Crystal	Case	Method	Remark	Result
a-InZnO (In:Zn = 1:5)	O atom (bonded to 1 In and 3 Zn at 1.95 to 2.05 Å), defect-free quenched configuration #6	LAK on r²SCAN geometries	such values missed their lab check; a learned potential made the glass	¹⁷O NMR quadrupolar coupling parameter C_Q -3.35 MHz
a-GaZnO (Ga:Zn = 1:1)	O atom (bonded to 1 Ga and 3 Zn at 1.84 to 2.20 Å), defect-free quenched configuration #8	LAK on r²SCAN geometries	such values missed their lab check; a learned potential made the glass; the sign means little, as η is near 1	¹⁷O NMR quadrupolar coupling parameter C_Q -3.11 MHz
amorphous In2O3	O atom (bonded to 3 In; 3.11 Å from the defect) at an O vacancy (charge +2; the missing O was bonded to 3 In; nearest metals In at 2.1 Å, In at 2.2 Å, In at 2.5 Å, In at 3.4 Å and In at 3.8 Å)	LAK on r²SCAN geometries	such values missed their lab check; a learned potential made the glass	¹⁷O NMR quadrupolar coupling parameter C_Q 4.57 MHz
amorphous In-Ga-Zn oxide (In:Ga:Zn = 1:3:6)	O atom (bonded to 1 Ga and 2 Zn; 3.30 Å from the defect) at an O vacancy (charge 0; the missing O was bonded to 1 Ga and 3 Zn; nearest metals Zn at 1.5 Å, Ga at 1.6 Å, Zn at 2.0 Å, Zn at 2.7 Å and Zn at 3.5 Å)	r2SCAN	such values missed their lab check; a learned potential made the glass	¹⁷O NMR quadrupolar coupling parameter C_Q 4.19 MHz; quadrupolar asymmetry 0.49
a-InGaO (In:Ga = 2:1)	O atom (bonded to 2 In and 1 Ga; 3.52 Å from the defect) at an O vacancy holding one H (charge +1; as H on metal; the missing O was bonded to 4 In; nearest metals In at 2.1 Å, In at 2.1 Å, In at 2.4 Å, In at 2.5 Å and Ga at 3.4 Å)	HSE06 on r²SCAN geometries	such values missed their lab check; a learned potential made the glass; the sign means little, as η is near 1	¹⁷O NMR quadrupolar coupling parameter C_Q 3.39 MHz
a-InGaZnO (In:Ga:Zn = 2:1:2)	O atom (bonded to 2 In, 1 Ga and 1 Zn; 2.77 Å from the defect) at an O vacancy with one H 2.9 Å away (charge -1; as H on metal; the missing O was bonded to 2 Ga and 1 Zn; the metals nearest to the vacant site are In at 2.1 Å, In at 2.1 Å, Zn at 2.2 Å, Zn at 3.3 Å and Ga at 3.4 Å)	LAK on r²SCAN geometries	such values missed their lab check; a learned potential made the glass; it may ionize in a larger cell; metals trap two of the electrons, and in HSE06 such forms are almost never as stable as charge +1; includes a lasting rearrangement of the glass	¹⁷O NMR quadrupolar coupling parameter C_Q -2.62 MHz
amorphous In-Zn oxide (In:Zn = 5:1)	O atom (bonded to 3 In and 1 Zn; 3.15 Å from the defect) at an O vacancy (charge +2; the missing O was bonded to 1 In and 2 Zn; nearest metals Zn at 2.0 Å, Zn at 2.1 Å, In at 2.3 Å, Zn at 3.2 Å and In at 3.6 Å)	r2SCAN	such values missed their lab check; a learned potential made the glass	¹⁷O NMR quadrupolar coupling parameter C_Q 5.17 MHz; quadrupolar asymmetry 0.53
InGaZnO₄ (amorphous, quench rate = 270 K/ps)	O atom (bonded to 2 In and 1 Zn; 2.84 Å from the defect) at an O vacancy with one H 2.1 Å away (charge -1; as H on metal; the missing O was bonded to 1 Ga and 3 Zn; the metals nearest to the vacant site are Ga at 1.7 Å, Zn at 1.8 Å, Zn at 2.0 Å, Zn at 2.6 Å and Zn at 2.7 Å)	LAK on r²SCAN geometries	such values missed their lab check; a learned potential made the glass; it may ionize in a larger cell; metals trap two of the electrons, and in HSE06 such forms are almost never as stable as charge +1; includes a lasting rearrangement of the glass	¹⁷O NMR quadrupolar coupling parameter C_Q 3.23 MHz